First-principles data

Q: What does DFT-HSE06 give for Ru substituting for Ir in Ba3Ir4Ge4 (I-42m) (1 in 12)?
A: The density of states within about 0.4 eV of the Fermi level is 0.469 states/eV per atom.

Q: What does DFT-PBEsol give for a neutral As-on-Mo antisite (site 1 of 2) in K2Mo3As3 (P-6m2) (32-atom cell)?
A: The density of states within about 0.4 eV of the Fermi level is 0.520 states/eV per atom.

Task: estimate the DFT-PBEsol result for a (1 1 0) slab of Zn2Pt2Ti (#12) (film thickness 9.8 Å).
Answer: work function 4.94 eV

Task: estimate the DFT-PBEsol result for MoTi4N4 (#87).
Answer: volume 10.2 Å³/atom

Q: What does PET-OMAD-S (machine-learned potential) give for a (11-20) slab of ScCsS2 (#194) (film thickness 9.6 Å)?
A: The surface energy is 0.46 J/m2.

Task: estimate the vdW-DF-C09 result for N on the O site (N_{O}) (site 3 of 5) in TiLu2SiO7 (#8) (on 1 of 21 sublattice sites).
Answer: net spin moment of the cell 1 μB and largest spin moment on one atom 0.666 μB

Task: estimate the DFT-r2SCAN result for a neutral Ni monovacancy (V_{Ni}) (8-fold site) in CuNi3La (#74) (30-atom supercell).
Answer: mean outward shift of the defect site's first shell of neighbours 0.011 Å and largest shift of a host atom 0.192 Å

Q: What does DSH give for a neutral Zn-on-Te antisite defect (Zn_{Te}) (site 2 of 4) in Zn5HgTe6 (#146) (24-atom supercell)?
A: The calculated widest gap near the Fermi level is 0.546 eV and the calculated gap between filled and empty levels is 0.000 eV.

Task: estimate the rVV10 result for an atomically thin sheet of Sn3MoHfSe10 (#8) (1 monolayer) (remark: doubtful).
Answer: electron affinity 5.52 eV

Q: What does PET-OMat-S (machine-learned potential) give for Zr substituting for Sn in Ba2SnBiO6 (Fm-3m) (1 in 4)?
A: The substitution energy is -5.38 eV.

Q: What does HISS give for the (010) surface of IrPTe (Pca21) (18.2 Å film)?
A: The calculated smallest direct gap is 1.733 eV.

Task: estimate the OFR2 result for a neutral Ti monovacancy (V_{Ti}) in Ti6N2O (#162) (27-atom supercell).
Answer: density of states within about 0.4 eV of the Fermi level 0.724 states/eV per atom

Q: What does DFT (LDA) give for neutral interstitial C (C_{i}) in Sn2Al3CoSc3 (#157) (27-atom supercell, referenced to the pure elements) (remark: doubtful: it includes the strain energy of another functional's geometry)?
A: The formation energy is 0.48 eV.

Task: estimate the DFT-PBEsol result for Al substituting for Hg (site 2 of 2) in Hg2SnSiAs4 (I-4) (1 in 8).
Answer: substitution energy -0.24 eV

Task: estimate the DFT-PBEsol result for Ta substituting for Nb in Nb2VAu (P4/mmm) (25% Ta).
Answer: density of states within about 0.4 eV of the Fermi level 0.931 states/eV per atom

Q: What does DFT-PBEsol give for a (11-20) slab of Sc2AsS (#166) (film thickness 5.6 Å)?
A: The density of states within about 0.2 eV of the Fermi level is 0.445 states/eV per atom.

Task: estimate the DFT-HSE06 result for the (100) surface of Ti4NbGe3 (I4/mcm) (10.0 Å film).
Answer: work function 4.21 eV

Q: What does DFT-r2SCAN give for a (001) thin film of Ni4Rh3 (approx. thickness: 12 Å, orientation: {100} (parent cubic basis), substitution: Ru for outermost Rh)?
A: The density of states within about 0.2 eV of the Fermi level is 1.176 states/eV per atom, the spin polarisation near the Fermi level is -19.10 % and the largest spin moment on one atom is 0.953 μB.

Task: estimate the DFT-PBEsol result for a (1 1 0) slab of CuNi5 (#123) (film thickness 3.5 Å).
Answer: net magnetic moment 0.56 μB/atom

Q: What does MACE-MPA-0 (machine-learned potential) give for As on the Si site (As_{Si}) (site 2 of 5) in GeSi5 (#187) (on 1 of 40 sublattice sites)?
A: The substitution energy is -0.03 eV.

Q: What does SCAN+rVV10 give for InPdPtLa (#187) (remark: doubtful: it includes the strain energy of another functional's geometry)?
A: The formation energy is -0.98 eV/atom.

Q: What does PBEsol+SOC give for a (1 1 1) slab of Ga2Ti6C (#225) (film thickness 4.7 Å)?
A: The density of states within about 0.2 eV of the Fermi level is 1.074 states/eV per atom, the largest spin moment on one atom is 0.642 μB and the largest orbital moment on one atom, in size is 0.011 μB.

Task: estimate the DFT-r2SCAN result for a (1 0 1) slab of GaRhSr (#129) (film thickness 11.2 Å).
Answer: density of states within about 0.2 eV of the Fermi level 0.752 states/eV per atom

Q: What does r²SCAN+SOC give for a neutral Cu monovacancy (V_{Cu}) (10-fold site) in BiCu3Ba2O6 (#123) (48-atom supercell)?
A: The density of states within about 0.4 eV of the Fermi level is 0.494 states/eV per atom.